First-principles data

MS-B86bl predicts that ordered TaAs0.5P0.5 in Imm2 (Imm2 order with 50% unlike pairs) (remark: doubtful: it includes the strain energy of another functional's geometry) has an energy per atom referenced to the Imm2-ordered phase with 17% unlike pairs of -2.987 meV atom⁻¹.